{"compound": "ordered Ba2Sn0.5Ge0.5Bi2", "space_group": "Cm, no. 8", "system": "+1.2% (010) biaxial strain", "method": "r2SCAN meta-GGA", "longest distance from Bi to its first shell of neighbours [Å]": 2.991, "strain normal to the (010) plane [%]": -0.857}
{"compound": "1T''-VTe2", "space_group": "C2/m", "method": "r2SCAN+rVV10", "density of states within about 0.4 eV of the Fermi level [states/eV per atom]": 0.587}
{"compound": "Pb3Cd5S7Te", "space_group": "Cm, no. 8", "method": "r2SCAN meta-GGA", "volume [Å³/atom]": 28.3}
{"compound": "AgCoY2O6", "space_group": "R-3, no. 148", "method": "GW (G0W0 from r2SCAN)", "remark": "doubtful", "theoretical band gap [eV]": 0.20}
{"compound": "GaFe7", "space_group": "I4/mmm, no. 139", "method": "PET-OMat-S (machine-learned potential)", "bulk modulus [GPa]": 130}
{"compound": "KLi2Ag3O6", "space_group": "C2/m", "method": "MACE-MPA-0 (machine-learned potential)", "lowest optical phonon at the zone centre (negative if imaginary) [cm⁻¹]": -44.99}
{"compound": "Ti5In2", "space_group": "C2/m", "system": "-3% uniaxial strain along [001], other dimensions held", "method": "r2SCAN meta-GGA", "theoretical band gap [eV]": 0.00}
{"compound": "GaSnInF6", "space_group": "P3, no. 143", "method": "DFT-LDA", "theoretical smallest direct gap [eV]": 2.651}